Calculated properties

crystal  case  functional  remark  segregation energy from a substitutional site in bulk W (negative if bound) [eV]
Si-doped Σ13 (431)[-111] symmetric tilt grain boundary in bcc W  solute on the W site 2.4 Å away from the interface plane, boundary area of 1.02 nm² per solute atom  DFT (r2SCAN)  this method missed its lab check  -0.59